| Formula | Space group | System | Method | Remark | Result | experiment |
|---|---|---|---|---|---|---|
| Ca6HfS8 | Fm-3m | - | HISS+SOC | - | calculated band gap 3.70 eV | - |
| HfMo2Si6 | C222 | - | HSEsol | - | calculated band gap 0.00 eV | - |
| TiVGe | Pmmn | - | HSE06 | doubtful: it includes the strain energy of another functional's geometry | formation energy -0.69 eV/atom | - |
| Cd2HgSSe2 | P1 | - | PBEsol | - | shear modulus (Hill average) 15.61 GPa; Young's modulus (Hill average) 42.75 GPa; highest zone-centre vibration of the computed cell 272.9 cm⁻¹; energy of mixing from Cd3SSe2 and Hg3SSe2 in the Cc structure 1.611 meV/atom; Poisson's ratio (Hill average) 0.369; longitudinal speed of sound in a polycrystal 3.467 km/s | - |
| Ti4MoCo3 | P4/mmm | - | PET-OMat-S (machine-learned potential) | without LO-TO splitting | highest zone-center phonon 314 cm-1 | - |
| Fe4Al3Ge | P4/mmm | - | HSE06 | doubtful: it relaxed to a cell whose proportions differ from the given one's by over 8% | volume 12.4 Å³/atom | - |
| HfZr2Al | I4/mmm | - | PET-MAD-S 1.6 (machine-learned potential) | - | lowest optical phonon at the zone centre (negative if imaginary) 103.4 cm⁻¹ | - |
| Nb6PtAu | Pm-3 | - | LDA | - | volume 16.7 Å³/atom | - |
| ordered Zn0.75Cd0.25 | Pm-3m | - | HSE06 | - | density of states within about 0.2 eV of the Fermi level 0.293 states/eV per atom | - |
| Mg2WPt3 | P4/mmm | - | r2SCAN | - | volume 15.4 Å³/atom | - |
| ScAsO3 | R3m | - | PBEsol | - | hole mass (harmonic mean over directions) 1.806 m_e; shear modulus (Hill average) 30.89 GPa; Young's modulus (Hill average) 83.18 GPa; elastic constant C11 181.2 GPa; elastic constant C12 105.5 GPa | - |
| Y6Ru4AgAu | I4/mmm | - | HSE06 | - | bulk modulus 100 GPa | - |
| BS | P-3m1 | - | HSE06 | - | calculated band gap 3.03 eV | BS (rhombohedral (r-BS), R-3m): optical gap = 3.1 eV (powder, absorption onset at 400 nm, p-type, UV-vis absorption) |
| body-centered tetragonal In | - | +1.6% uniaxial strain along [110], other dimensions held | HSE06 | - | density of states within about 0.2 eV of the Fermi level 0.374 states/eV per atom; mean Fermi velocity 17.86 10⁵ m/s | - |
| YAgSe2 | P2/m | - | PBEsol | - | calculated band gap 1.24 eV | - |
| PtPdCo2Ni2 | Imm2 | - | PBEsol | - | density of states within about 0.4 eV of the Fermi level 1.397 states/eV per atom; spin polarisation near the Fermi level -71.03 %; shear modulus (Hill average) 85.78 GPa; Young's modulus (Hill average) 228.7 GPa; highest zone-centre vibration of the computed cell 404.5 cm⁻¹; largest spin moment on one atom 1.875 μB | - |